Computed values

According to PBE+D3(BJ), a 2D sheet of InSb₂Se₄Br (space group C2/m) (2-layer-thick film) has a cleavage energy E_cl of 0.5 J m⁻². At the PBEsol level, the ordered LiGaSe₁.₅S₀.₅ (010) surface (space group Cm) (3.9 Å thin film) shows an E_surf of 0.2 J m⁻². According to PET-OMat-S (machine-learned potential), Cs₂LiSbI₆ (space group Amm2) has an E_f of -1.1 eV atom⁻¹. According to PBEsol+D3, θ-Al2O3 (space group C2/m) (remark: doubtful: it includes the strain energy of another functional's geometry) has an E_f of -3.1 eV atom⁻¹. Experimentally, Al2O3 (α, R-3c) has a formation enthalpy of -1675.7 kJ/mol.